Calculated properties

- Nb2Co7(001) (space group Fmmm, no. 69), outermost layer 2 Co, subsurface Nb: r2SCAN outer atoms move out from slab middle (Co) -0.06 Å